First-principles data

| formula | system | functional | remark | standard Gibbs energy change at 25 °C [kJ/mol] |
|---|---|---|---|---|
| aqueous conversion of [Si(H2SiO4)(H3SiO4)(OH)2]⁻ (tetrahedral, singlet, ligand bound by 2 O, protonated at O ×5) to [SiO(H3SiO4)2(OH)]⁻ (tetrahedral, singlet, ligand bound by 2 O, protonated at O ×6) | balanced by liquid water; ligand, in any protonation state: silicate | r2SCAN-D4/SMD//B3LYP-D4 with no outer waters | not checked against measurements | 14.5 |
| aqueous conversion of [Co(C6H5O2)(H2O)4]⁺ (octahedral, quartet, ligand bound by 1 phenolic O and 1 phenolic OH, protonated at coordinated phenolic O) to [Co(C6H5O2)(H2O)3]⁺ (trigonal bipyramidal, quartet, ligand bound by 1 phenolic O and 1 phenolic OH, protonated at coordinated phenolic O) | balanced by liquid water; ligand, in any protonation state: catecholate | ωB97M-V/SMD//B3LYP-D4 with no outer waters | not checked against measurements | 8.9 |